Calculated properties

Ta<sub>2</sub>Cr<sub>3</sub>Ge in No. 194 / r2SCAN meta-GGA / L*: 81 / CIELAB a*: 1 / color parameter b*: 2 / C* (CIELAB color): 3
Ag<sub>3</sub>Sc<sub>2</sub>SnSe<sub>6</sub> in No. 12 / r2SCAN meta-GGA / L*: 65 / CIELAB a*: -2 / color parameter b*: -4 / C* (CIELAB color): 4